Simulation summary

Task: estimate the optB88-vdW//rev-vdW-DF2 result for the bond-breaking step that turns adsorbed SiCl<sub>3</sub>F into adsorbed SiCl<sub>2</sub>F plus chlorine adatom on Co/Si-terminated CoSi(100) (remark: the same calculation in rev-vdW-DF2 missed its lab check; DFT didn't follow the whole path).
Answer: activation barrier relative to the adsorbed reactant 0.36 eV and E<sub>TS</sub> − E(gas-phase reactant) -0.31 eV

Q: What does r2SCAN+rVV10//rev-vdW-DF2 give for the reaction CH2C(O)CHC(CH2)O* → CH2C(O)CHC(CH)O* + H* on Rh(111) precovered with 3.0 I per nm² (1.01 nm² cell) (remark: the same calculation in rev-vdW-DF2 missed its lab check on clean surfaces' barriers; the slab's lower magnetic state isn't used)?
A: The activation barrier relative to the adsorbed reactant is 1.19 eV, the activation energy of the reverse reaction from the separately adsorbed products is 0.69 eV and the change in transition-state energy from the clean surface, with both energies relative to the gas is 0.25 eV.

Task: estimate the RPBE//rev-vdW-DF2 result for CH<sub>3</sub> loss from Si(CH<sub>3</sub>)<sub>2</sub>(OC(CH<sub>3</sub>)(CHC(CH<sub>3</sub>)(O)))* to give Si(CH<sub>3</sub>)(OC(CH<sub>3</sub>)(CHC(CH<sub>3</sub>)(O)))* and CH<sub>3</sub>* on Mo(110).
Answer: activation barrier relative to the adsorbed reactant 0.56 eV

Task: estimate the rev-vdW-DF2 result for the reaction Al(iPr-amd)* → Al* + iPr-amd* on Cu(111) (iPr-amd: N,N'-diisopropylacetamidinate) (remark: this method missed its lab check).
Answer: activation barrier relative to the adsorbed reactant 1.91 eV

Task: estimate the RPBE//rev-vdW-DF2 result for the reaction Cu(cod)* → Cu* + cod* on Al-terminated θ-CuAl2(001) (cod: 1,5-cyclooctadiene) (remark: the saddle has no imaginary mode on a rigid slab; the surface itself rearranges).
Answer: activation barrier relative to the adsorbed reactant 0.58 eV

Task: estimate the optB88-vdW//rev-vdW-DF2 result for RuO<sub>3</sub>* → RuO<sub>2</sub>* + O* on Ru(0001) (remark: the same calculation in rev-vdW-DF2 missed its lab check; the saddle has no imaginary mode on a rigid slab).
Answer: activation barrier relative to the adsorbed reactant 0.34 eV and E<sub>TS</sub> − E(gas-phase reactant) -4.53 eV

Task: estimate the r2SCAN+rVV10//rev-vdW-DF2 result for the reaction SiH2OCH(CH2N(CH3)2)(CH3)* → SiHOCH(CH2N(CH3)2)(CH3)* + H* on Ni/Si-terminated NiSi(010) (axes b < a < c) (remark: the same calculation in rev-vdW-DF2 missed its lab check; further bonds break past the saddle).
Answer: activation barrier relative to the adsorbed reactant 0.37 eV

Task: estimate the optB88-vdW//rev-vdW-DF2 result for the surface reaction Ta(NH)F(a) → Ta(NH)(a) + F(a) on the N termination of ε-TaN(10-11) (remark: the same calculation in rev-vdW-DF2 missed its lab check).
Answer: activation barrier relative to the adsorbed reactant 0.97 eV

Task: estimate the RPBE//rev-vdW-DF2 result for the bond-breaking step that turns adsorbed AlH<sub>2</sub>Br into adsorbed AlHBr plus hydrogen adatom on Al/Sc-terminated Al<sub>3</sub>Sc(111).
Answer: activation barrier relative to the adsorbed reactant 0.01 eV and E<sub>TS</sub> − E(gas-phase reactant) -1.11 eV

Task: estimate the RPBE//rev-vdW-DF2 result for CH<sub>3</sub>NH<sub>2</sub>(a) → CH<sub>3</sub>(a) + NH<sub>2</sub>(a) on the iridium (111) surface (remark: a stray imaginary mode, so a lower structure may lie near).
Answer: activation barrier relative to the adsorbed reactant 2.65 eV and E<sub>TS</sub> − E(gas-phase reactant) 1.90 eV

Q: What does rev-vdW-DF2 give for splitting of chemisorbed SiH<sub>3</sub>Cl into adsorbed SiH<sub>2</sub>Cl and a hydrogen adatom on Si-terminated NiSi<sub>2</sub>(111) (remark: this method missed its lab check)?
A: The activation barrier relative to the adsorbed reactant is 0.52 eV and the E<sub>TS</sub> − E(gas-phase reactant) is 0.23 eV.

Q: What does rev-vdW-DF2 give for splitting of chemisorbed SiCl<sub>2</sub>OH into adsorbed SiClOH and a chlorine adatom on Si-terminated Mo<sub>3</sub>Si(110) (remark: this method missed its lab check)?
A: The activation barrier relative to the adsorbed reactant is 0.29 eV.

Q: What does RPBE//rev-vdW-DF2 give for Co(CH<sub>2</sub>CHCH<sub>2</sub>)(CO)<sub>3</sub>* dissociation to Co(CO)<sub>3</sub>* + CH<sub>2</sub>CHCH<sub>2</sub>* on CoSi<sub>2</sub>(111)-Si (remark: an adsorbed state has a lower form, perhaps behind a barrier; DFT didn't follow the whole path; the reactant is unbound in this method, so this means little)?
A: The activation barrier relative to the adsorbed reactant is 1.08 eV.

Task: estimate the rev-vdW-DF2 result for the reaction CH3NCH2* → CH3NCH* + H* on Si-terminated ZrSi2(021) (axes c < a < b) (remark: this method missed its lab check).
Answer: activation barrier relative to the adsorbed reactant 0.74 eV and E<sub>TS</sub> − E(gas-phase reactant) -1.05 eV

Q: What does r2SCAN+rVV10//rev-vdW-DF2 give for the reaction cyclo[CCCHCHCHCH]* → cyclo[CCCCHCHCH]* + H* on Si-terminated tetragonal WSi2(112) (remark: the same calculation in rev-vdW-DF2 missed its lab check; a much lower path may exist)?
A: The activation barrier relative to the adsorbed reactant is 1.46 eV.

Q: What does rev-vdW-DF2 give for the reaction TiF4* → TiF3* + F* on Si-terminated C54-TiSi2(111) (remark: this method missed its lab check; an earlier saddle may be higher)?
A: The activation barrier relative to the adsorbed reactant is 0.17 eV and the E<sub>TS</sub> − E(gas-phase reactant) is -0.05 eV.